Computed values

Formula & Symmetry & Case & Theory & Remark & Result \\
\hline
tetragonal In$_{2}$HfBr$_{5}$I & I4mm, #107 & - & r2SCAN+rVV10 & - & hole effective mass (harmonic mean over directions) 0.718 mₑ; 50th-percentile optical transition energy 5.607 eV \\
monoclinic rubidium hydroselenide & P2$_{1}$/m, #11 & - & DFT-PBEsol & - & hole effective mass (harmonic mean over directions) 0.794 mₑ; Hill shear modulus 3.54 GPa; aggregate Young's modulus Y (VRH) 9.65 GPa; Poisson's ratio (Hill) 0.365; longitudinal acoustic velocity (polycrystalline average) 2.259 km/s \\
rhombohedral LaH$_{2}$Cl & R$\bar{3}$m, #166 & - & r2SCAN+D3(BJ) & - & hole effective mass (harmonic mean over directions) 0.505 mₑ; Hill shear modulus 22.13 GPa; aggregate Young's modulus Y (VRH) 55.13 GPa; elastic stiffness constant C$_{11}$ 118.7 GPa; elastic stiffness constant C$_{12}$ 32.69 GPa \\
monoclinic Au$_{2}$MgSiS$_{3}$Se & Cm, #8 & - & PBEsol+D3(BJ) & - & hole effective mass (harmonic mean over directions) 0.433 mₑ \\
orthorhombic potassium metaaluminate & - & -0.8% biaxial strain parallel to (001) & DFT (LDA) & doubtful & hole effective mass (harmonic mean over directions) 3.118 mₑ \\
tetragonal Au$_{2}$AlBSe$_{4}$ & I$\bar{4}$, #82 & at the lattice parameters of Ag$_{2}$AlBSe$_{4}$ & r2SCAN-L & - & hole effective mass (harmonic mean over directions) 0.750 mₑ \\
triclinic CsGeTaS$_{5}$ & P$\bar{1}$, #2 & (001) biaxial strain, ε$_{∥}$ = +3.6%, ε$_{⊥}$ = 0 & DFT-PBEsol & doubtful & hole effective mass (harmonic mean over directions) 1.610 mₑ \\
orthorhombic carbon dioxide & Pbcn, #60 & external pressure of 1 GPa & DFT-r2SCAN & doubtful & hole effective mass (harmonic mean over directions) 2.981 mₑ \\
tetragonal Cd$_{4}$SnSe$_{5}$ & I$\bar{4}$, #82 & - & SCAN+rVV10 & doubtful & hole effective mass (harmonic mean over directions) 5.739 mₑ \\
monoclinic ordered In$_{0.5}$Ga$_{0.5}$TaO$_{4}$ & Cm, #8 & - & DFT-PBEsol & - & hole effective mass (harmonic mean over directions) 2.909 mₑ \\
monoclinic Pb$_{2}$CdSn$_{3}$S$_{6}$ & C2/m, #12 & - & DFT (LDA) & doubtful: the gap is so narrow that the bands may be inverted & hole effective mass (harmonic mean over directions) 0.152 mₑ \\
monoclinic C$_{4}$HN$_{5}$ & P2$_{1}$/c, #14 & - & r2SCAN+D3(BJ) & - & hole effective mass (harmonic mean over directions) 5.282 mₑ \\
orthorhombic ordered In$_{0.875}$Al$_{0.125}$P & Amm2, #38 & - & DFT (LDA) & - & hole effective mass (harmonic mean over directions) 0.130 mₑ \\
orthorhombic BaAlCuS$_{3}$ & Cmcm, #63 & - & EV93 & doubtful & hole effective mass (harmonic mean over directions) 1.137 mₑ \\
monoclinic ordered In$_{0.4}$Ga$_{0.6}$P$_{0.8}$Sb$_{0.2}$ & Cm, #8 & at the lattice parameters of In$_{2}$Al$_{3}$P$_{4}$Sb & DFT-PBEsol & - & hole effective mass (harmonic mean over directions) 0.117 mₑ \\
rhombohedral Mg$_{4}$Zn$_{3}$O$_{7}$ & R$\bar{3}$m, #166 & - & DFT (LDA) & - & hole effective mass (harmonic mean over directions) 1.160 mₑ \\